Compound  System  Functional  Remark  Result
substitutional S on Si sites at the MoSi2(110)/TaN(0001) interface (tetragonal MoSi2, N-terminated WC-type TaN)  A = 0.71 nm² per solute, coincidence lattice of 4:9 surface meshes, azimuthal rotation 0.1°, TaN strained by 2.8% and 2.5%  GGA-PBEsol  not checked against measurements; an idealized interface, with no sites tried inside the TaN  segregation energy from a substitutional site in bulk MoSi2 (negative if bound) (most stable site) -1.25 eV
Al substituting for Mo at the coincidence interface of tetragonal MoSi2(110) with N-terminated TiN(111)  A = 0.71 nm² per solute, coincidence lattice of 4:9 surface meshes, azimuthal rotation 0.1°, TiN strained by 0.9% and 0.6%  RPBE  not checked against measurements; an idealized interface, with no sites tried inside the TiN; the solute relaxes over 1 Å off that site  segregation energy from a substitutional site in bulk MoSi2 (negative if bound) (most stable site) -3.88 eV
Cu on the Si site at the tetragonal MoSi2(110)/O-terminated α-quartz SiO2(0001) coincidence interface  A = 1.59 nm² per solute, coincidence lattice of 9:7 surface meshes, azimuthal rotation 19°, SiO2 strained by 4.4% and 4%  r²SCAN  not checked against measurements; an idealized interface, with no sites tried inside the SiO2; the partner has distorted  segregation energy from a substitutional site in bulk MoSi2 (negative if bound) (most stable site) -0.65 eV
S on the Si site at the tetragonal MoSi2(110)‖β-Si3N4(0001) coincidence interface  most open Si site, solute density 1/0.53 nm⁻², coincidence cell 3:1, twist 29.9°, ε(Si3N4) = 3.1%, 2.8%  r²SCAN  not checked against measurements; an idealized interface, with no sites tried inside the Si3N4  segregation energy from a substitutional site in bulk MoSi2 (negative if bound) -1.74 eV